Task: estimate the r²SCAN result for Gd3Ni2Pb (No. 62).
Answer: net magnetization 3.8 Bohr magnetons per atom

Task: estimate the r2SCAN+U result for Mg2CdFeSb8O24 (No. 47).
Answer: maximum magnetic moment on an individual atom 3.49 Bohr magnetons, spontaneous magnetization 0.00 T and FM stabilisation energy against the most favourable competing order -5 meV per magnetic atom

Task: estimate the r²SCAN result for Y4CoSi2 (C2/m).
Answer: volume per atom 23 A^3/atom

Task: estimate the r²SCAN result for Pd2MnIn (Fm-3m).
Answer: shear elastic modulus 33 GPa and E-modulus 92 GPa

Task: estimate the r2SCAN+U result for ZrV2O5 (No. 63).
Answer: maximum magnetic moment on an individual atom 1.50 Bohr magnetons, spontaneous magnetization 0.00 T and FM stabilisation energy against the most favourable competing order -11 meV per magnetic atom

Task: estimate the r²SCAN result for Rh2FeSb (No. 139).
Answer: volume per atom 15 A^3/atom

Q: What does r²SCAN give for Y2ReC2 (No. 62)?
A: The volume per atom is 17 A^3/atom.

Q: What does r²SCAN give for Nb2Cu2B (No. 12)?
A: The theoretical density is 8.33 g/cm3, the energy relative to competing phases is 65 meV atom⁻¹, the cohesion energy is 5.67 eV per atom and the DOS at the Fermi level is 0.39 per eV per atom.

Q: What does r²SCAN give for Sc3In2N5 (No. 139)?
A: The volume per atom is 12 A^3/atom.

Task: estimate the HSE result for Al6TcO12 (No. 148).
Answer: theoretical density 4.49 g/cm3 and energy relative to competing phases 107 meV atom⁻¹

Q: What does r²SCAN give for Mg3BeFe8O16 (No. 186)?
A: The theoretical density is 4.52 g/cm3, the energy relative to competing phases is 48 meV atom⁻¹ and the cohesion energy is 5.30 eV per atom.

Task: estimate the r²SCAN result for the Fe2Al2Ge(107) surface (No. 139).
Answer: work function 4.2 eV

Task: estimate the r²SCAN result for Na2BaO2 (I-42d).
Answer: E_form -1.7 eV per atom

Task: estimate the PET-MAD, harmonic, on a structure that the potential relaxed and DFT didn't result for Hf2Si3Bi2 (No. 63).
Answer: MLIP-predicted lowest ω_opt(Γ) (< 0 if imaginary) 3 cm^-1, ω_max(Γ) (MLIP, no LO-TO splitting) 434 cm^-1, lowest phonon frequency at cell-doubling wavevectors from a machine-learning potential (negative if imaginary) -38 cm^-1, frequency of the most unstable phonon mode with a machine-learned interatomic potential (negative, or 0 if all modes are stable) -38 cm^-1 and phonon ω_max (MLIP) 446 cm^-1

Task: estimate the r2SCAN+rVV10 result for Li2C2O4·10H2O (No. 2).
Answer: shear elastic modulus 12 GPa and E-modulus 32 GPa

Task: estimate the r2SCAN+U result for orthorhombic bismuth chromite.
Answer: net magnetization μ_0M due to spin canting 11.6 mT

Task: estimate the r2SCAN+rVV10 result for Fe2Ga2Te5 (Cmcm).
Answer: theoretical density 6.03 g/cm3, energy relative to competing phases 70 meV atom⁻¹, cohesion energy 3.35 eV per atom and DOS at the Fermi level 0.46 per eV per atom

Task: estimate the r²SCAN result for copper zirconate (No. 2).
Answer: E_form -2.5 eV per atom

Q: What does r²SCAN give for MnTiN2 (P63mc)?
A: The net magnetization is 0.0 Bohr magnetons per atom.

Task: estimate the r²SCAN result for Pr2RuO5 (No. 85) (remark: 4f moments left out).
Answer: maximum magnetic moment on an individual atom 1.06 Bohr magnetons, spontaneous magnetization 0.00 T and FM stabilisation energy against the most favourable competing order -84 meV per magnetic atom

Q: What does r²SCAN give for ZrTaN3 (No. 1)?
A: The E_form is -1.5 eV per atom.

Task: estimate the r²SCAN result for GaSi3N5 (P21).
Answer: volume per atom 11 A^3/atom

Q: What does r2SCAN+rVV10 give for GaSn2Sb (R3m)?
A: The theoretical density is 5.61 g/cm3, the energy relative to competing phases is 47 meV atom⁻¹, the cohesion energy is 3.25 eV per atom and the DOS at the Fermi level is 0.01 per eV per atom.

Q: What does r2SCAN+rVV10 give for La2ZnS4 (No. 11)?
A: The E_form is -2.1 eV per atom.